YCCl (space group C2/m) was studied in DFT-PBE, where its D_calc equals 3.42 g/cm^3, its energy relative to competing phases equals 26 meV/atom, its cohesive energy equals 5.78 eV per atom and its total DOS at the Fermi energy equals 0.26 per eV per atom.
KSrBi₂O₆ (space group I-42m) was studied in DFT-PBEsol, where its D_calc equals 7.11 g/cm^3 and its total DOS at the Fermi energy equals 0.10 per eV per atom.
Within DFT-HSE06, Cs₂TeF₆ (space group Fm-3m) is found to have a computed lowest direct bandgap of 5.55 eV.
Within DFT-r2SCAN, Mg₂HfRu₂ (space group I4/mmm) is found to have a formation energy per atom of -0.33 eV per atom.
Cs₂Pb₂ClF₅ (space group Imm2) was studied in DFT-HSE06, where its computed energy band gap equals 4.27 eV.
Within DFT-r2SCAN, RbHgGeF₇ (space group Cmcm) is found to have a V/N of 17.0 Å³ per atom.
Within DFT-r2SCAN, Pd₆Si₂P (space group P-62m) is found to have a D_calc of 9.48 g/cm^3, an energy relative to competing phases of 22 meV/atom, a cohesive energy of 4.76 eV per atom and a total DOS at the Fermi energy of 0.16 per eV per atom.
Within DFT-r2SCAN, K₂Zn(TeO₃)₂ (space group R-3m) is found to have a magnetic moment per atom of 0.00 μB/atom.
KAlTe₂ (space group I4/mcm) was studied in r2SCAN+rVV10, where its magnetic moment per atom equals 0.00 μB/atom.
Within DFT-HSE06, LiBI₄ (space group I-4) is found to have a computed energy band gap of 3.79 eV.
AlSiCN (space group P3m1) was studied in a learned potential, quasi-harmonic to first order, on a structure that the potential relaxed and DFT didn't, where its α_L (directional avg., 300 K, ML potential) equals 2.7 ppm/K, its linear thermal expansivity α averaged over 300–1000 K with a machine-learned force field equals 4.5 ppm/K, its Grüneisen γ (300 K, ML potential) equals 0.75, its (∂P/∂T)_V at 300 K from a machine-learned interatomic potential equals 1.69 MPa/K, its MLIP-predicted coefficient of thermal expansion α_a at 300 K equals 2.7 ppm/K and its MLIP-predicted axial thermal expansion coefficient α_b at 300 K equals 2.7 ppm/K.
Within anisotropic Eliashberg theory in r2SCAN, PdGaGe (space group F-43m) is found to have a r2SCAN superconducting critical temperature from the anisotropic Eliashberg equations of 3.0 K.
Within r2SCAN+rVV10, Ag₂ZnSnS₄ (space group I-42m) is found to have an electron DOS mass of 0.15 m_0, an effective electron mass m_n* in the direction of lowest mass of 0.14 m_0, a largest principal value of the conduction-band effective mass tensor of 0.22 m_0, a vertical energy gap from the conduction band edge to the next band up of 2.20 eV, a hole density-of-states effective mass of 1.78 m_0 and an effective hole mass m_h* along the direction of smallest mass of 0.79 m_0.
Dy2OSe2 (space group Pnma) was studied in DFT-r2SCAN (remark: 4f moments left out), where its magnetic moment per atom equals 0.00 μB/atom.
Within DFT-r2SCAN, TaO(AsO₄) (space group P4/n) is found to have a static k value of 14.5.
Within DFT-r2SCAN, TlGa(BO3)2 (space group R-3) is found to have a V/N of 9.9 Å³ per atom.
Within PET-MAD, anharmonic (SCPH), static frequency at 300 K, on a structure that the potential relaxed and DFT didn't, GeB₅O₇F₃ (space group Cc) (temperature: 300) is found to have a static-limit frequency of the softest q = 0 optical phonon at 300 K from SCPH with a machine-learned force field of 37 cm^-1.
breithauptite (NiSb) (space group P63/mmc) was studied in r2SCAN+rVV10, where its magnetic moment per atom equals 0.00 μB/atom.
Ca₂Al₃O₆ (space group I-43m) was studied in DFT-HSE06, where its computed lowest direct bandgap equals 2.00 eV.
Within r2SCAN+rVV10, for one domain at 0 K, B4 MgSe is found to have an absolute value of the piezoelectric charge constant d_33 along the c axis of 11.1 pC/N.
Within DFT-r2SCAN, Zn₂(PO₄)(OH) (space group P-1) is found to have a formation energy per atom of -1.92 eV per atom.
KMo₃S₆ (space group P-62m) was studied in r2SCAN+rVV10, where its D_calc equals 3.93 g/cm^3, its energy relative to competing phases equals 49 meV/atom, its cohesive energy equals 4.74 eV per atom and its total DOS at the Fermi energy equals 0.71 per eV per atom.
Within DFT-PBEsol, RhBe3 (space group P63/mmc) is found to have a formation energy per atom of -0.45 eV per atom.
Within DFT-HSE06, K₂CeBr₆ (space group P-31m) is found to have a computed energy band gap of 2.58 eV.